Q: What does PBE0-D3(BJ) give for the gas-phase reaction YEtCl2 → YCl2 + Et?
A: The Y-C bond length to the leaving ligand in the reactant is 2.285 angstrom, the total Wiberg-Mayer bond order to the dissociating ligand is 0.77, the relaxed force constant of the bond that breaks is 170 N/m, the Bader fragment charge of the leaving ligand before dissociation is -0.57 e and the electronic bond dissociation energy without fragment relaxation is 309 kJ mol⁻¹.